DFT results

compound, space group, case, functional, CO adsorption energy (BEEF-vdW) [eV]
(0001) Ti2P3 surface, P63/mmc, slab: large, "BEEF-vdW, on RPBE's structures", -0.29
(100) Hf12Re5Os4Ag5 surface, P4/m, -, "BEEF-vdW, on RPBE's structures", -2.79
(111) RuIr2Ge7 surface, I4/mmm, slab: large, "BEEF-vdW, on RPBE's structures", -1.53
(10-14) ZrTaC2 surface, R-3m, -, "BEEF-vdW, on RPBE's structures", -0.65